First-principles data

The (010) surface of PbSnTe2 in C2/m (6.9 Å film) was studied in r2SCAN+rVV10, where its vacuum work function equals 4.48 eV.

Within HSE06, VCoSi in F-43m (remark: doubtful: the run may have ended in a false, metastable or unconverged electronic or spin state) is found to have a calculated energy gap of 1.44 eV.

A (010)-oriented surface of Ge2BiSbTe5 in Cm (film thickness 9.1 Å) was studied in HSEsol (remark: doubtful), where its ionization potential (IP) equals 5.05 eV.

Within BLYP, TlSe-type thallium indium ditelluride is found to have a ΔHf of -0.44 eV per atom.